compound  symmetry  system  functional  remark  result
trigonal In3As2Sb  P-3m1, trigonal  -1.2% uniaxial strain parallel to [0001]  HSE  -  calculated band gap 0.00 eV
cubic ScAu4Sn  F-43m, cubic  -  LDA  doubtful: it includes the strain energy of another functional's geometry  formation energy -0.25 eV/atom
Fe5Sn  P4/mmm  -  GGA-PBEsol  -  lowest optical phonon at the zone centre (negative if imaginary) 120.1 cm⁻¹
tetragonal Hf4MoWPb2  P4/mmm, tetragonal  +3% biaxial strain parallel to (100), zero out-of-plane strain  GGA-PBEsol  -  density of states within about 0.2 eV of the Fermi level 0.563 states/eV per atom; mean in-plane stress, positive in tension 6.818 GPa